In3Ir (P42/mnm), r2SCAN-relaxed structure; r²SCAN + spin-orbit coupling; mean Fermi velocity 4.17 ×10⁵ m/s
oxygen vacancy in amorphous indium–gallium–zinc oxide (In:Ga:Zn atomic ratio 1:1:4), 156-atom model no. 6, EF = E_CBM, chemical potential from ½O2; DD-PBE0 (remark: a learned potential made the glass; not checked against measurements; corrected for the glass's own relaxation); lowest formation energy plus long-range migration barrier (charge +2) 4.70 eV
polar orthorhombic (Pca21) HfO2 with Y on 3.12% of the cation sites and Ta on 3.12% of the cation sites, stress-free, one quasi-random Hf30YTaO64 cell, uniform polarization reversal through the tetragonal structure; PBEsol (remark: not checked against measurements); switching barrier 73.5 meV per formula unit; energy of the reversed state relative to the start, with the dopants left in place -1.5 meV per formula unit; spontaneous polarization (half the charge switched along c) 54.1 μC/cm²
zinc-blende SeZn, B interstitial; HSE06; distance from the B atom to its nearest neighbour, Se (charge +3) 1.96 Å; distance from the B atom to its nearest neighbour, Zn (charge +1) 1.93 Å; distance from the B atom to its nearest neighbour, Se (charge 0) 1.86 Å; distance from the B atom to its nearest neighbour, Se (charge -1) 1.93 Å
Si40O40N18C10H14 model of amorphous SiOCN with 11 at.% hydrogen, reaction Si-N + H2 → Si-H + H-N of one molecule with one Si-N bond, for one 1.73 Å Si–N bond chosen for a low-energy transition state, attacked Si bonded to 2 O, 1 N and 1 C, leaving N bonded to 3 Si at 107° and 135° to that bond; r²SCAN on r²SCAN+rVV10 geometries (remark: not checked against measurements; the glass is a bond-switching model); energy of the molecule beside the bond before it reacts (relative to the free gas and the empty glass) -0.04 eV
Si36N22C28H54 model of a-SiCN:H at 39 at% H, reaction Si-C + HBr → Si-Br + H-C of one molecule with one Si-C bond, transition state of attack on Si (linked to 1 N, 3 C) with C leaving (linked to 2 H, 2 Si, at 105°/113°/117° to the bond), for one representative linkage of 1.87 Å; r²SCAN+rVV10 (remark: the glass is a bond-switching model; other bonds change too; the highest of 2 saddles); imaginary wavenumber with the rest of the glass held still 78 cm-1; distance from the attacked Si to the leaving C 2.69 Å; distance from the attacked Si to the molecule's Br 3.14 Å; distance from the molecule's Br to the transferred H 2.37 Å; distance from the leaving C to the transferred H 1.11 Å
p(2×1)-O/Mo(110) (0.5 ML, threefold hollow), surface Mo atom (bonded to O and 10 Mo, and to F of the adsorbate; 1.1 Å below the adsorbate-free surface's top heavy atom) beside intact adsorbed BF3, surface coverage 0.89 nm⁻²; r²SCAN+rVV10; bond length Mo-O 2.21 Å; shortest bond length Mo-Mo 2.55 Å; longest bond length Mo-Mo 3.25 Å; bond length Mo-F (to the adsorbate) 2.22 Å
the gas-phase dissociation SiHEt2 → SiEt2 + H; r²SCAN-D4//ωB97X-D3(BJ) (remark: not checked against measurements); bond dissociation energy at 0 K 3.03 eV